Al7As4Sb3 (space group Imm2), neutral Al vacancy (site 1 of 4), 28-atom cell, from the pure elements by r²SCAN => formation enthalpy 3.90 eV
NbW3S5Se3 (space group P3m1, no. 156), neutral vacant sulfur site (Va_S) (site 2 of 5), pure-element reservoirs, 36-atom supercell by HSE06+D3(BJ) (remark: doubtful: it includes the strain energy of another functional's geometry) => formation enthalpy 4.37 eV
Co4PtNi4 (space group I4/mmm, no. 139), neutral vacant nickel site (Va_Ni), pure-element reservoirs, 27-atom supercell by BEEF-vdW (remark: doubtful: it includes the strain energy of another functional's geometry) => formation enthalpy 1.49 eV
CdSn3Se4 (space group R-3m, no. 166), neutral antisite cadmium on the tin sublattice (Cd_Sn) (site 2 of 2), pure-element reservoirs, 32-atom supercell by HSE06 (remark: doubtful: it includes the strain energy of another functional's geometry) => formation enthalpy -0.35 eV
HfTaSSe3 (space group P3m1, no. 156), neutral antisite tantalum on the hafnium sublattice (Ta_Hf), pure-element reservoirs, 24-atom supercell by LDA (remark: doubtful: it includes the strain energy of another functional's geometry) => formation enthalpy 1.61 eV
NbMo3S3Se5 (space group Cm, no. 8), neutral vacant molybdenum site (Va_Mo) (next to 2 S and 4 Se), pure-element reservoirs, 24-atom supercell by HSE06 (remark: doubtful: it includes the strain energy of another functional's geometry) => formation enthalpy 5.80 eV
CsLiCd3O4 (space group Cm, no. 8), neutral vacant oxygen site (Va_O) (site 3 of 4), pure-element reservoirs, 27-atom supercell by HSE06 (remark: doubtful: it includes the strain energy of another functional's geometry) => formation enthalpy 3.01 eV
Hf4MoC5 (space group R-3m, no. 166), neutral vacant hafnium site (Va_Hf) (site 2 of 2), pure-element reservoirs, 30-atom supercell by r²SCAN => formation enthalpy 9.53 eV
ScRu6P4 (space group P-6m2, no. 187), neutral vacant ruthenium site (Va_Ru) (4-fold site), pure-element reservoirs, 33-atom supercell by HSE06 (remark: doubtful: it includes the strain energy of another functional's geometry) => formation enthalpy 1.94 eV
La3MnGaSe7 (space group P63, no. 173), neutral helium in an interstitial position (He_i), pure-element reservoirs, 24-atom supercell by HSE06 (remark: not the ground state; doubtful: it includes the strain energy of another functional's geometry) => formation enthalpy 0.90 eV
AgSn5 (space group Fmmm, no. 69), neutral antisite tin on the silver sublattice (Sn_Ag), supercell of 24 atoms, under tin-rich conditions by HSE06 (remark: doubtful: it includes the strain energy of another functional's geometry) => formation enthalpy 1.49 eV
TiMnRuSi (space group F-43m, no. 216), neutral antisite ruthenium on the titanium sublattice (Ru_Ti), pure-element reservoirs, 32-atom supercell by r²SCAN => formation enthalpy 1.94 eV
NbTeBr3 (space group P2/c, no. 13), neutral vacant tellurium site (Va_Te), pure-element reservoirs, 40-atom supercell by rVV10 => formation enthalpy 0.71 eV
Mg3AgIn (space group Pm-3m, no. 221), neutral antisite silver on the indium sublattice (Ag_In), pure-element reservoirs, 30-atom supercell by GGA-PBEsol (remark: doubtful) => formation enthalpy -0.31 eV
ordered Cd0.875Zn0.125Se0.625Te0.375 (space group Pm, no. 6), neutral native tellurium interstitial (Te_i), pure-element reservoirs, 32-atom supercell by GGA-PBEsol => formation enthalpy 1.81 eV
ZrAuGa2 (space group P4/mmm, no. 123), neutral antisite zirconium on the gold sublattice (Zr_Au), pure-element reservoirs, 32-atom supercell by PET-OMat-S (machine-learned potential) => formation enthalpy 0.75 eV
TiTa2VC3 (space group R3m), neutral Ta interstitial, 28-atom cell, from the pure elements by MS-PBEl (remark: doubtful: it includes the strain energy of another functional's geometry) => formation enthalpy 5.40 eV
LaLuCu2O2Se2 (space group P4mm, no. 99), neutral vacant oxygen site (Va_O), pure-element reservoirs, 32-atom supercell by r²SCAN => formation enthalpy 6.63 eV
TiSiO4 (space group P63mc, no. 186), neutral copper in an interstitial position (Cu_i), pure-element reservoirs, 36-atom supercell by r²SCAN => formation enthalpy 3.46 eV
Ti3Mo2Si3 (space group Amm2), neutral Si vacancy (site 3 of 4), 32-atom cell, from the pure elements by r²SCAN => formation enthalpy 3.64 eV
BaMg6Ga4 (space group P-6m2, no. 187), neutral vacant magnesium site (Va_Mg) (12-fold site), pure-element reservoirs, 33-atom supercell by HSE06 (remark: doubtful: it includes the strain energy of another functional's geometry) => formation enthalpy 0.72 eV
TaRuCoGa (space group F-43m), neutral Ru-on-Co antisite, 32-atom cell, from the pure elements by MACE-MPA-0 (machine-learned potential) => formation enthalpy -0.50 eV
HgIn2S4 (space group I41/amd), neutral In vacancy, 28-atom cell, from the pure elements by GGA-PBEsol (remark: doubtful) => formation enthalpy 5.36 eV
PtNiCuAl3 (space group P3m1, no. 156), neutral vacant platinum site (Va_Pt), pure-element reservoirs, 36-atom supercell by r2SCAN-L (remark: doubtful: it includes the strain energy of another functional's geometry) => formation enthalpy 2.02 eV
Hf5Ti3C8 (space group P1), neutral Ti vacancy (site 1 of 3), 48-atom cell, from the pure elements by MACE-MPA-0 (machine-learned potential) => formation enthalpy 7.78 eV
PdPtSb2 (space group P-3m1), neutral H interstitial, 36-atom cell, from the pure elements by r2SCAN+SOC (remark: doubtful: it includes the strain energy of another functional's geometry) => formation enthalpy 1.11 eV
RbZn4P3 (space group R-3m, no. 166), neutral oxygen in an interstitial position (O_i), pure-element reservoirs, 32-atom supercell by LDA (remark: doubtful: it includes the strain energy of another functional's geometry) => formation enthalpy -2.69 eV
ordered Ba0.25Sr0.5Ca0.25Se (space group P2/m, no. 10), neutral antisite calcium on the strontium sublattice (Ca_Sr) (site 1 of 2), pure-element reservoirs, 32-atom supercell by r2SCAN+rVV10 (remark: doubtful: it includes the strain energy of another functional's geometry) => formation enthalpy 0.41 eV
Sr3FeCu2O9 (space group P-3, no. 147), neutral vacant strontium site (Va_Sr) (site 1 of 2), pure-element reservoirs, 45-atom supercell by HSE06 (remark: doubtful: it includes the strain energy of another functional's geometry) => formation enthalpy 10.68 eV
La6RhP2S3 (space group C2/m, no. 12), neutral vacant lanthanum site (Va_La) (next to 2 P, 1 Rh and 3 S), pure-element reservoirs, 36-atom supercell by r2SCAN+SOC (remark: doubtful: it includes the strain energy of another functional's geometry) => formation enthalpy 3.76 eV
Ca3AuIn3Ge2 (space group P31m, no. 157), neutral vacant germanium site (Va_Ge), pure-element reservoirs, 27-atom supercell by SevenNet-l3i5 (machine-learned potential) => formation enthalpy 0.74 eV
ordered Rb0.5K2.5As (space group P3m1, no. 156), neutral copper in an interstitial position (Cu_i), pure-element reservoirs, 24-atom supercell by r2SCAN+D3(BJ)-ATM => formation enthalpy 1.72 eV